Calculated properties

[PBEsol on rescaled r²SCAN geometries] NiAl (Pm-3m), freestanding (111) thin film (t = 0.74 nm), thickness 9 atomic layers, two Al-terminated surfaces, plus an ordered top-side N adlayer, areal density 7.1 at./nm² (remark: this method missed its lab check on elements' work functions): work function Φ averaged over both faces = 4.31 eV
[RPBE on rescaled r²SCAN geometries] ZrN (Fm-3m), freestanding (111) thin film (t = 0.66 nm), 5 atomic planes thick, zirconium outermost on each side (remark: this method missed its lab check on elements' work functions): work function = 4.06 eV
[r²SCAN+rVV10] pseudomorphic Rh overlayer on Nb(100), 1 ML coverage: work function = 4.29 eV, minimum interatomic distance between the first monolayer and substrate Nb = 2.62 Å, QTAIM (Bader) charge per atom of the first layer = -0.95 e, surface-layer spin moment per atom, magnitude, from Hirshfeld analysis = 0.00 Bohr magnetons, E_d − E_F of the surface layer = -1.94 eV
[rev-vdW-DF2] N(CH3)3 adsorbed on Pt(111), 1.29 nm² surface supercell: work function at an adsorbate density of 0.8 nm⁻² = 4.79 eV, average QTAIM (Bader) charge per adsorbate at 0.8 nm⁻² = 0.27 e, work function at an adsorbate density of 1.6 nm⁻² = 4.03 eV, average QTAIM (Bader) charge per adsorbate at 1.6 nm⁻² = 0.22 e, work function at an adsorbate density of 2.3 nm⁻² = 3.53 eV, average QTAIM (Bader) charge per adsorbate at 2.3 nm⁻² = 0.18 e
[RPBE on rescaled r²SCAN geometries] Al3Ti (I4/mmm), freestanding (001) thin film (t = 1.93 nm), D022 structure, 9 atomic layers, both faces Al-terminated (remark: this method missed its lab check on elements' work functions): work function = 4.11 eV
[r2SCAN] TiSi2 (Fddd), free-standing 0.64 nm thick (001) film, with a the shortest axis and c the longest, 3 atomic layers, with 5.1 F atoms/nm² adsorbed in an ordered layer on the top face (remark: this method missed its lab check on elements' work functions; magnetic here, unlike the bulk, perhaps spuriously): work function Φ averaged over both faces = 4.93 eV
[rev-vdW-DF2//r²SCAN+rVV10] iridium (111) surface, bare before adsorption, with 7.9 × 10¹⁴ F atoms/cm² adsorbed, surface unit cell of 0.76 nm² (remark: r2SCAN+rVV10 missed its lab check on level shifts): work function = 7.65 eV, change in surface work function compared with the surface before modification = 1.88 eV
[rev-vdW-DF2] an adlayer of atomic Cl on Mo/N-terminated β-Mo2N(001), 1.08 nm² cell: work function at an adsorbate density of 0.9 nm⁻² = 4.36 eV, average QTAIM (Bader) charge per adsorbate at 0.9 nm⁻² = -0.61 e, work function at an adsorbate density of 3.7 nm⁻² = 4.84 eV, average QTAIM (Bader) charge per adsorbate at 3.7 nm⁻² = -0.58 e, work function at an adsorbate density of 5.6 nm⁻² = 5.05 eV, average QTAIM (Bader) charge per adsorbate at 5.6 nm⁻² = -0.57 e
[rev-vdW-DF2] adsorbate layer of CH3O on CoSi2(111) with Si termination, 1.12 nm² surface supercell (remark: lies above a mixture of thinner and denser layers in rev-vdW-DF2): work function at an adsorbate density of 3.6 nm⁻² = 4.26 eV, average QTAIM (Bader) charge per adsorbate at 3.6 nm⁻² = -0.79 e, work function at an adsorbate density of 5.4 nm⁻² = 4.00 eV, average QTAIM (Bader) charge per adsorbate at 5.4 nm⁻² = -0.79 e
[rev-vdW-DF2] an adlayer of atomic H on Al-terminated Al3Ta(110), 1.4 nm² cell (remark: lies above a mixture of thinner and denser layers in rev-vdW-DF2): work function at an adsorbate density of 4.3 nm⁻² = 3.99 eV, average QTAIM (Bader) charge per adsorbate at 4.3 nm⁻² = -0.74 e
[r²SCAN+rVV10] pseudomorphic Nb film on the bare TaC(100) surface, 1 ML coverage: work function = 4.09 eV, minimum interatomic distance between the first monolayer and substrate C = 2.07 Å, QTAIM (Bader) charge per atom of the first layer = 0.38 e, surface-layer spin moment per atom, magnitude, from Hirshfeld analysis = 0.00 Bohr magnetons, E_d − E_F of the surface layer = 0.68 eV
[rev-vdW-DF2] surface-bound PF3 on the Ni-terminated (100) plane of delta-phase Ni2Si (unit-cell axes b < a < c), 1.05 nm² surface supercell: work function at an adsorbate density of 1.0 nm⁻² = 5.18 eV, average QTAIM (Bader) charge per adsorbate at 1.0 nm⁻² = -0.02 e, work function at an adsorbate density of 1.9 nm⁻² = 5.33 eV, average QTAIM (Bader) charge per adsorbate at 1.9 nm⁻² = -0.01 e, work function at an adsorbate density of 2.9 nm⁻² = 5.45 eV, average QTAIM (Bader) charge per adsorbate at 2.9 nm⁻² = -0.01 e
[PBEsol] Co (Fm-3m), unsupported Ø 0.46 nm nanowire with [110] axial orientation, made, 4 atoms per unit cell (remark: this method missed its lab check on elements' work functions): work function = 4.37 eV
[rev-vdW-DF2//r²SCAN+rVV10] aluminum (111) surface, bare before adsorption, with 3.6 × 10¹⁴ H atoms/cm² adsorbed, surface unit cell of 0.83 nm² (remark: r2SCAN+rVV10 missed its lab check on level shifts): work function = 4.43 eV, change in surface work function compared with the surface before modification = 0.19 eV
[rev-vdW-DF2] N(CH3)2(ads) on IrAl(110), mixed Al–Ir termination, 1.02 nm² surface supercell: work function at an adsorbate density of 3.9 nm⁻² = 3.41 eV, average QTAIM (Bader) charge per adsorbate at 3.9 nm⁻² = -0.63 e, work function at an adsorbate density of 4.9 nm⁻² = 3.69 eV, average QTAIM (Bader) charge per adsorbate at 4.9 nm⁻² = -0.58 e, work function at an adsorbate density of 5.9 nm⁻² = 3.72 eV, average QTAIM (Bader) charge per adsorbate at 5.9 nm⁻² = -0.63 e
[rev-vdW-DF2] Al(CH3) on Al-terminated theta-CuAl2(001), 1.46 nm² surface supercell (remark: at best metastable in rev-vdW-DF2): work function at an adsorbate density of 10.9 nm⁻² = 4.47 eV, average QTAIM (Bader) charge per adsorbate at 10.9 nm⁻² = 0.10 e